First-principles data

r²SCAN+rVV10//rev-vdW-DF2 run on surface reaction CH2CH(O)CCH_ads → CHCCH(CH)O_ads + H_ads on single-crystal Ir(100) (remark: not checked against measurements) finished: ΔE_r (each adsorbed species calculated separately) = -0.25 eV
HSE06-D3(BJ)//r²SCAN+rVV10 run on SiO2(101) (α-cristobalite, 4.9 single silanols/nm²), reaction In-O-H* + TiCl4 → In-O-TiCl3* + HCl (next cycle's ligand exchange; following O-H* + InMe3 → O-InMe2* + CH4 and then O-InMe2* + H2O → O-InMe(OH)* + CH4 and then O-InMe(OH)* + H2O → O-In(OH)2* + CH4; the grafted In is bonded to one O and one OH of the surface), 1.63 nm² cell (remark: not checked against measurements; other bonds change too; the starting surface has a lower form) finished: reaction energy from separated reactants to separated products = -0.56 eV, reaction energy from isolated reactants to adsorbed products (before desorption) = -0.91 eV, E_des of the gas-phase product = 0.35 eV
r²SCAN+rVV10//rev-vdW-DF2 run on decomposition of adsorbed CCHCHCC to adsorbed CCHCHC and adsorbed atomic carbon on Al/Ru-terminated RuAl(110) (remark: not checked against measurements; the slab's lower magnetic state isn't used) finished: ΔE_r (each adsorbed species calculated separately) = -0.25 eV
optB88-vdW//rev-vdW-DF2 run on SiCl2F2(ads) → SiCl2F(ads) + F(ads) on NiSi(010) (Ni/Si termination, b < a < c) (remark: not checked against measurements) finished: ΔE_r (each adsorbed species calculated separately) = -0.90 eV
r²SCAN+rVV10//rev-vdW-DF2 run on elementary step CH3CCH* → CH2CCH* + H* on the Al/Cu-terminated η2-CuAl(001) surface, with cell axes ordered b < c < a (remark: not checked against measurements) finished: ΔE_r (each adsorbed species calculated separately) = 0.26 eV
r²SCAN+rVV10//rev-vdW-DF2 run on the reaction SiFCH3* → SiCH3* + F* on Si-terminated ZrSi2(021) (axes c < a < b) (remark: not checked against measurements) finished: ΔE_r (each adsorbed species calculated separately) = -0.32 eV
r²SCAN on r²SCAN+rVV10 geometries run on amorphous phase of AlN, reaction Al-N + H2S → Al-SH + H-N of one molecule with one Al-N bond, at one 1.81 Å bond picked for a low transition state and for a low product, with the attacked Al bonded to 4 N, and the leaving N to 4 Al at angles of 86°, 109° and 126° to the bond (remark: the same calculation in r2SCAN+rVV10 missed its lab check on reaction energies; a learned potential made the glass; other bonds change too; the search is unsure in glasses with a metal; the attacked bond doesn't fully break) finished: energy of the product minus that of the free molecule plus the empty glass = 0.68 eV
optB88-vdW//rev-vdW-DF2 run on surface step SiH2I2* → SiH2I* + I* on the Ni termination of δ-Ni2Si(100) (cell axes b < a < c) covered beforehand with 2.9 CH2CHCH2 per nm², 1.05 nm² cell (remark: not checked against measurements; the layer rearranges into a higher form than its reference, and a lower one may exist; it may split as it lands) finished: ΔE_r (each adsorbed species calculated separately) = -0.66 eV
r²SCAN on r²SCAN+rVV10 geometries run on BPSG dielectric containing three boron and two phosphorus atoms per 14 silicon atoms (represented by Si28B6P4O75), reaction B-O + H2S → B-SH + H-O of one molecule with one B-O bond, at one 1.35 Å bond picked as typical, with the attacked B bonded to 3 O, and the leaving O to 1 B and 1 Si at an angle of 142° to the bond (remark: the same calculation in r2SCAN+rVV10 missed its lab check on reaction energies; the glass is a bond-switching model) finished: energy of the product minus that of the free molecule plus the empty glass = 1.20 eV
HSE06-D3(BJ)//r²SCAN+rVV10 run on amorphous Si2N2O with 1.7 NH2, 3.4 OH and 3.4 NH per nm², reaction NH2* + H2O → OH* + NH3 (surface group's replacement), 1.18 nm² cell (remark: not checked against measurements; its edge-sharing tetrahedra may be unusually reactive; one patch of a glass that a learned potential made) finished: reaction energy from separated reactants to separated products = -0.22 eV, reaction energy from isolated reactants to adsorbed products (before desorption) = -0.39 eV, E_des of the gas-phase product = 0.17 eV
rev-vdW-DF2 run on the reaction Ti(HN(CH3)2)(N(CH3)2)2CpN* → Ti(N(CH3)2)2CpN* + HN(CH3)2* on N/Ti-terminated TiN(100) (remark: this method puts whole depositions too far uphill) finished: ΔE_r (each adsorbed species calculated separately) = -1.25 eV
rev-vdW-DF2//r²SCAN+rVV10 run on uncovered Co(0001) surface, reaction F* + BF2* → BF3 (ligand's removal by a reducing agent's fragment; following BF3 → BF2* + F*; the grafted B is bonded to two Co of the surface), 0.84 nm² cell (remark: not checked against measurements) finished: reaction energy to the separated products = -0.49 eV, reaction energy, final state = products on the surface before desorption = -0.46 eV, desorption energy of the gas-phase product = -0.03 eV